DFT results

Q: What does r²SCAN + spin-orbit coupling give for Th2N2Se (P63/mmc)?
A: The valence-band spin splitting is 0.00 meV, the coefficient α of the SOC-induced valence-band spin splitting is 0.00 eV Å, the CB spin splitting is 0.00 meV and the conduction-band spin-splitting coefficient α is 0.00 eV Å.

Task: estimate the r2SCAN result for AgPd2Y3 (Cmmm, No. 65).
Answer: bandwidth of hyperbolic dispersion 0.00 eV and absorptive part ε_2 of the interband dielectric function averaged from 800 to 2500 nm 12

Task: estimate the r2SCAN result for Cs3Rb3Zn2O5 (Cm).
Answer: average Bader volume of Cs 35.1 Å3, average Bader volume of Rb 26.6 Å3, average Bader volume of Zn 16.0 Å3 and average Bader volume of O 18.6 Å3

Task: estimate the r2SCAN result for Ca2MgRh2 (P4/mbm, No. 127).
Answer: shear modulus of elasticity 31.4 GPa, elastic modulus 81.0 GPa, lateral contraction ratio ν 0.29, mass per unit volume 4.86 g cm⁻³, bulk modulus of elasticity 64.7 GPa and universal anisotropy index A^U 0.16

Q: What does r²SCAN + spin-orbit coupling give for AlCl4In (Pnma, No. 62)?
A: The valence-band spin splitting is 0.00 meV, the coefficient α of the SOC-induced valence-band spin splitting is 0.00 eV Å, the CB spin splitting is 0.00 meV and the conduction-band spin-splitting coefficient α is 0.00 eV Å.

Task: estimate the r2SCAN result for MnPd6W (P4/mmm, No. 123).
Answer: magnetic moment at the W site 0.26 μ_B and magnetic moment at the Mn site 4.30 μ_B

Task: estimate the r2SCAN result for RhRu3Si4Y2 (P-4m2, No. 115) (remark: metallic, and in good metals electrons carry most of the heat).
Answer: Pugh's ratio B/G 1.74, longitudinal wave velocity 6.37 km s⁻¹, S-wave velocity V_S 3.64 km s⁻¹, mean sound speed 4.04 km s⁻¹, Debye temp. 473 K and minimal lattice thermal conductivity (k_min) 1.2 W/(m K)

Q: What does r²SCAN + spin-orbit coupling give for Ag2Br6CaRb2 (C2/m, No. 12)?
A: The valence-band spin splitting is 0.00 meV, the coefficient α of the SOC-induced valence-band spin splitting is 0.00 eV Å, the CB spin splitting is 0.00 meV and the conduction-band spin-splitting coefficient α is 0.00 eV Å.